r2SCAN+D3(BJ)-ATM run on Ca2MgZn4Al3 (P-4m2), neutral Zn-on-Al antisite (5-fold site), 30-atom cell finished: density of states within about 0.4 eV of the Fermi energy = 0.417 states/eV per atom
GGA-PBEsol run on Y2Rh3Ge (R-3m), La substituting for Y, 1 in 8 finished: density of states within about 0.4 eV of the Fermi energy = 0.524 states/eV per atom
GFN1-xTB (tight binding) run on tetragonal NbSi4C5 (I-4m2, No. 119), neutral Va_Si defect (site 2 of 2), simulation box of 50 atoms finished: density of states within about 0.4 eV of the Fermi energy = 0.367 states/eV per atom
HSE run on tetragonal SrFe2PAs (I4mm, No. 107), Ga_As defect, 1 in every 5 substituted finished: density of states within about 0.4 eV of the Fermi energy = 0.301 states/eV per atom